Simulation summary

Formula; Space group; Case; Method; Density [g/cm³]; Mean distance to the nearest neighbour [Å]; Lattice constant a [Å]; Lattice constant c [Å]; Mean distance from Ir to its 12 nearest neighbours [Å]; Mean distance from Ag to its 12 nearest neighbours [Å]
AgIr; No. 129; superlattice with 2/2 periodicity; DFT-PBE; 15.50; 2.710; 2.787; 8.282; 2.781; 2.892